Calculated properties

| compound | symmetry | theory | result |
|---|---|---|---|
| rhombohedral cobalt oxide (Co$_{2}$O$_{3}$) | R$\bar{3}$c, #167 | r²SCAN+U | elastic constant (C11) 486 GPa; elastic constant (C12) 166 GPa; elastic constant (C13) 186 GPa; elastic constant (C33) 434 GPa; elastic constant (C44) 217 GPa; elastic constant (C14) -23.1 GPa |
| Ba3WO6 | P-1 | r²SCAN | elastic constant (C44) 12.7 GPa; elastic constant (C55) 39.5 GPa; elastic constant (C66) 42.4 GPa; elastic constant (C14) 5.5 GPa; elastic constant (C15) -10.1 GPa; elastic constant (C16) -5.0 GPa |
| orthorhombic hafnium manganese silicide (HfMnSi) | Pnma, #62 | r²SCAN | elastic constant (C11) 273 GPa; elastic constant (C12) 103 GPa; elastic constant (C13) 49.6 GPa; elastic constant (C22) 235 GPa; elastic constant (C23) 82.6 GPa; elastic constant (C33) 261 GPa |
| rhombohedral strontium nickel germanide (Sr$_{2}$NiGe) | R3m, #160 | r²SCAN+rVV10 | elastic constant (C11) 64.3 GPa; elastic constant (C12) 25.6 GPa; elastic constant (C13) 8.4 GPa; elastic constant (C33) 39.2 GPa; elastic constant (C44) 3.8 GPa; elastic constant (C14) 1.7 GPa |